DFT results

r2SCAN run on BaRhIn₃ (Pm3̄m, No. 221) finished: ρ_calc = 7.01 g/cc, energy relative to the most stable decomposition products = 76 meV/atom, cohesive energy per atom = 3.46 eV per atom, Fermi-level density of states = 0.39 per eV per atom
r2SCAN run on BaRuGe₃ (I4mm, No. 107) finished: computed bandgap = 0.0 eV